Formula	Space group	Case	Method	Remark	Formation enthalpy [eV]
YRhAu2	I4/mmm	neutral Rh interstitial, 36-atom cell, from the pure elements	PET-OMat-S (machine-learned potential)	-	3.28
Y4GaTeSe2	P2/m	neutral Te vacancy, 32-atom cell, from the pure elements	DFT-HSE06	doubtful: it includes the strain energy of another functional's geometry	3.73
alpha-cristobalite BeF₂	P4₁2₁2, #92	neutral vacancy on the fluorine sublattice, 48-atom cell, Be-rich	DFT-r2SCAN	-	2.15
S3 Sn2 Tl2	C2/c, #15	neutral vacancy on the sulfur sublattice (2-fold site), 28-atom cell, from the pure elements	r2SCAN+SOC	doubtful: it includes the strain energy of another functional's geometry	2.20